Task: estimate the r2SCAN+rVV10 result for intralayer interstitial Mo in free-standing monolayer WS2 (2H phase) (remark: the same atoms are lower as another defect; such values missed their lab check).
Answer: (+/0) charge transition level above the VBM 0.11 eV, (+/0) charge transition level below the CBM 1.86 eV, ε(+1/0) vs. vacuum -5.84 eV, (0/-) charge transition level above the VBM 2.13 eV, (0/-) charge transition level below the CBM -0.16 eV and ε(0/-1) vs. vacuum -3.82 eV

Q: What does DFT (r2SCAN) give for N incorporated on the O sublattice in Cu2O [Pn-3m] (total spin moment of 1 μB in the 0 charge state and 0 μB in the -1 charge state) (remark: this method missed its lab check)?
A: The (0/-) charge transition level above the VBM is 0.28 eV and the (0/-) charge transition level below the CBM is 0.51 eV.

Q: What does hybrid DFT (HSE06) give for Rh incorporated on the Al sublattice in GaAl3P4 [P-43m] (ordered phase of the alloy) (remark: less sure for a partly filled d or f shell)?
A: The (+/0) charge transition level above the VBM is 0.79 eV, the (+/0) charge transition level below the CBM is 1.51 eV, the (0/-) charge transition level above the VBM is 1.23 eV and the (0/-) charge transition level below the CBM is 1.07 eV.

Task: estimate the hybrid DFT (HSE06) result for F incorporated on the C sublattice complexed with Sc incorporated on the Si sublattice in 4H-SiC [P63mc] (global-minimum configuration found for each charge state) (remark: not checked against measurements).
Answer: (2+/+) charge transition level above the VBM 1.46 eV, rate of change with pressure of ET − EV for the (+2/+1) level 2 meV/GPa and pressure derivative of the (+2/+1) level depth below the conduction-band minimum 0 meV/GPa

Q: What does hybrid DFT (HSE06) give for Mg on Al's site next to a vacancy of Al in wurtzite AlN [P63mc] (net spin 2 μB at charge +2 and 1 μB at charge +1, in a metastable form at charge +1) (remark: the same atoms are lower as another defect; one charge is never the lowest (negative U))?
A: The (2+/+) charge transition level above the VBM is 0.83 eV and the (2+/+) charge transition level below the CBM is 4.77 eV.

Q: What does G₀W₀@r2SCAN + r2SCAN relaxation energies give for Bi incorporated on the Y sublattice in YAG (Y3Al5O12) [Ia-3d] (remark: spin-orbit coupling matters here, and is left out; the host's gap may be too narrow; not converged with the cell's size; not checked against measurements)?
A: The (2+/+) charge transition level above the VBM is 1.45 eV and the (+/0) charge transition level above the VBM is 1.77 eV.

Task: estimate the hybrid DFT (HSE06) result for Ge adatom on free-standing monolayer 2H-MoTe2 (remark: such values missed their lab check).
Answer: (2+/+) charge transition level above the VBM 0.23 eV, (2+/+) charge transition level below the CBM 1.34 eV, ε(+2/+1) vs. vacuum -4.99 eV, (+/0) charge transition level above the VBM 0.60 eV, (+/0) charge transition level below the CBM 0.97 eV and ε(+1/0) vs. vacuum -4.61 eV

Q: What does DD-r2SCAN give for Ag incorporated on the Zn sublattice complexed with In incorporated on the Zn sublattice in ZnO (global-minimum configuration found for each charge state) (remark: its two charges lie on unlike sites or axes; not checked against measurements)?
A: The (+/0) charge transition level above the VBM is 1.14 eV, the rate of change with pressure of ET − EV for the (+1/0) level is 1 meV/GPa and the pressure derivative of the (+1/0) level depth below the conduction-band minimum is 15 meV/GPa.